Q: What does RPBE ΔSCF on r2SCAN+rVV10 geometries give for a surface Cu atom (bonded to 9 Cu, and to O of the adsorbate; 0.1 Å above the adsorbate-free surface's top heavy atom; one of 4 alike) beside intact adsorbed O3 on adsorbate-free Cu (111) facet (adsorbed at an areal density of 1.14/nm²) (remark: at best metastable, as a reacted form is lower)?
A: The Cu 2p3/2 core-level binding energy relative to EF (calibrated against one experimental peak) is 932.40 eV and the XPS chemical shift of Cu 2p3/2 from the substrate component is -0.41 eV.